Tb4IrNi6Ge6 in Im-3m / DFT (PBE) / heat of formation: -0.7 eV/atom
InNbO6Pb2 in Amm2 / DFT (PBE) / heat of formation: -1.8 eV/atom
AlMg in Fd-3m / PET-OMat-S (machine-learned potential) / heat of formation: 0.1 eV/atom
Li2SbNbO6 in R3 / DFT (PBE) (remark: doubtful: it includes the strain energy of another functional's geometry) / heat of formation: -2.0 eV/atom
Ruddlesden–Popper Ba3O7Zr2 / DFT (PBEsol) / heat of formation: -3.3 eV/atom
FeNi6Os in C2/m / r2SCAN meta-GGA (remark: doubtful: it includes the strain energy of another functional's geometry) / heat of formation: 0.0 eV/atom
ordered Sc0.5Al0.5N in C2/m / DFT-LDA / heat of formation: -1.9 eV/atom
Ge6Si5Sn in Pmm2 / AM05 (remark: doubtful: it includes the strain energy of another functional's geometry) / heat of formation: 0.0 eV/atom
SnGe in F-43m / r²SCAN+D3(BJ) (remark: doubtful: it includes the strain energy of another functional's geometry) / heat of formation: 0.0 eV/atom
LaLi3 in P4/mmm / PET-OMAD-S (machine-learned potential) / heat of formation: 0.3 eV/atom
TaMoS4 in P-6m2 / DFT-LDA (remark: doubtful: it includes the strain energy of another functional's geometry) / heat of formation: -1.3 eV/atom
ordered MoS1.5Se0.5 in P-3m1 / optB88-vdW (remark: doubtful: it includes the strain energy of another functional's geometry) / heat of formation: -1.0 eV/atom